Calculated properties

Cu3Au-type VPt3 (100) (terminated by half a layer of Pt, with VPt beneath) was studied in r2SCAN meta-GGA, where its work function Φ equals 4.96 eV.
The (210) surface of PdAsSe (P213) (ending in Se over half a plane of Pd and As) was studied in r2SCAN meta-GGA, where its work function Φ equals 5.07 eV.
Within r2SCAN meta-GGA, Y6PtSe2S3 (001) (C2/m, monoclinic) (Y-terminated, with S beneath) is found to have a work function Φ of 2.72 eV.
Within r2SCAN meta-GGA, the (111) facet of Li-Ca compound Li2Ca (Fd-3m, cubic) (terminated by half a layer of Ca, with Li beneath) is found to have a work function Φ of 2.92 eV.
The (0001) facet of TiCrAs2 (titanium chromium arsenide) (P-3m1, trigonal) (As-terminated, with As and 2 Ti beneath) was studied in r2SCAN meta-GGA, where its work function Φ equals 5.45 eV.
The (001) facet of Ho-Co-In compound Ho2CoIn8 (P4/mmm, tetragonal) (terminated by 2 In, with HoIn beneath) was studied in r2SCAN meta-GGA, where its work function Φ equals 4.36 eV.
Within r2SCAN meta-GGA, the (100) surface of SrMg4Au (Pmma) (ending in half a plane of Mg over Mg and Mg) is found to have a work function Φ of 3.42 eV.
The (101) facet of FeCo2Ge2 (iron cobalt germanide) (Pmma, orthorhombic) (Ge-terminated, with Co beneath) was studied in r2SCAN meta-GGA, where its work function Φ equals 4.63 eV.